First-principles data

| Formula | Symmetry | Case | Method | Result |
|---|---|---|---|---|
| KAgAc2Se4 | R-3m, No. 166 | - | r2SCAN meta-GGA | density ρ 6.12 g cm⁻³; cohesive energy per atom 4.39 eV per atom |
| MnRuF5 | C2/c | - | r2SCAN meta-GGA | maximum on-site magnetic moment 4.11 μ_B; magnetization 0.00 T; FM stabilisation energy against the most favourable competing order -11 meV per magnetic atom |
| CoNi14In7 | C2/m | - | r2SCAN meta-GGA | density ρ 8.88 g cm⁻³; ΔE vs. competing phases 40 meV per atom; cohesive energy per atom 4.04 eV per atom; total density of states (TDOS) at E_F 0.60 per eV per atom |
| CaMn2Sb2 | I41md, No. 109 | - | r2SCAN meta-GGA | degree of spin polarisation of a current flowing in the best direction 0.0 %; maximum altermagnetic splitting ΔE_max 0.00 eV; average AM spin splitting 0.000 eV; energy gain of the most stable altermagnetic configuration over the lowest non-altermagnetic one -2.2 meV per magnetic atom |
| Cs5SbS4 | Cm | - | r2SCAN+rVV10 | V/N 49 Å3/atom |
| BaZn2Al2 | I4/mmm, No. 139 | - | r2SCAN+rVV10 | V/N 22 Å3/atom |
| ScMnCo4 | F-43m | - | DFT (PBE) | V/N 13 Å3/atom |
| Lu2Fe3Co | R-3m | - | r2SCAN meta-GGA | density ρ 10.32 g cm⁻³; ΔE vs. competing phases -32 meV per atom; cohesive energy per atom 4.72 eV per atom; total density of states (TDOS) at E_F 0.27 per eV per atom |
| ThTcB4 | Cmmm, No. 65 | - | r2SCAN meta-GGA | total magnetic moment per atom 0.0 μ_B/atom |
| CaRuCuAs2 | P4/nmm | - | r2SCAN+rVV10 | formation enthalpy -0.6 eV per atom |
| WRu2B | C2/m, No. 12 | - | r2SCAN meta-GGA | density ρ 13.59 g cm⁻³; cohesive energy per atom 6.91 eV per atom; total density of states (TDOS) at E_F 0.50 per eV per atom |
| Na2Cu(SO4)2·2H2O | P21/c | - | r2SCAN meta-GGA | formation enthalpy -1.5 eV per atom |
| Pb2(BF4)F3 | Fdd2, No. 43 | non-spin-polarized | DFT (PBE) | density ρ 4.90 g cm⁻³; cohesive energy per atom 4.58 eV per atom |
| (ClO2F)4(Cl2) | P-1 | - | r2SCAN+rVV10 | V/N 17 Å3/atom |
| Tm2Zr2O5Te2 | I4/mmm, No. 139 | - | a learned potential, harmonic, on a structure that the potential relaxed and DFT didn't | lowest Γ-point optical phonon frequency from a machine-learned potential (negative if imaginary) 30 cm-1; MLIP highest zone-center phonon frequency without the non-analytical correction 829 cm-1; minimum phonon frequency over cell-doubling q-points with a machine-learned interatomic potential (negative values denote imaginary frequencies) -48 cm-1; frequency of the most unstable phonon mode with a machine-learned interatomic potential (negative, or 0 if all modes are stable) -48 cm-1; highest phonon wavenumber calculated with a machine-learning force field 886 cm-1 |
| La3CO2I3 | C2/m, No. 12 | - | r2SCAN+rVV10 | formation enthalpy -2.4 eV per atom |